Simulation summary

- two-step (AB) thermal ALD of Mo on single-crystal Mo(110), A = MoO₂Cl₂, B = H₂, doses: 10 Pa for 2 s then 100 Pa for 10 s, with 5 s purges: a mean-field microkinetic model on optB88-vdW//rev-vdW-DF2 (worse than guessing on published processes) (remark: this model missed its lab check; saturation is unsure, as dense layers rebuild the surface; no growth of Mo, with solid MoO2 favoured; that may be false, as this functional puts deposition too far uphill) net Mo growth per cycle (200 °C) 0.00 atoms/nm², net Mo growth per cycle (300 °C) 0.00 atoms/nm², net Mo growth per cycle (400 °C) 0.00 atoms/nm²